Computed values

Calculations on triclinic Li6O24SbV5Zn6 (space group P1) with DFT-r2SCAN yield a bulk modulus of 72 GPa.

Calculations on the (10-14) surface of Ba5Ag2(TeO6)(PO4)2 (space group R-3m) with DFT-r2SCAN yield a surface formation energy of 0.7 J m-2.

Calculations on CsPaAs2 (space group R-3m) with r²SCAN+rVV10 yield a volume of 33 A^3/atom.

Calculations on tetragonal Ga5ZnZr2 (space group I-4m2) with DFT-r2SCAN yield a bulk modulus of 108 GPa.

Calculations on tetragonal Cl15GdLi31O8P (space group P4mm) with DFT-r2SCAN yield a density of 2.29 g cm⁻³, a decomposition energy ΔEd (compound minus competing phases) of 59 meV atom⁻¹ and an atomization energy per atom of 3.72 eV atom⁻¹.

Calculations on a (110)-oriented tetragonal AlCs3Ga2Te6 surface (space group I4/mcm) with r²SCAN+rVV10 yield an E_ads of H2O (this calculation's functional) of -0.83 eV.

With r²SCANh, we obtain for monoclinic GaMg2Se12Zn9 (space group Pm) a net magnetic moment μ of 0.0 μB per atom.

Calculations on triclinic S11Sb2Ti4 (space group P-1) with r²SCAN+rVV10 yield a net magnetic moment μ of 0.0 μB per atom.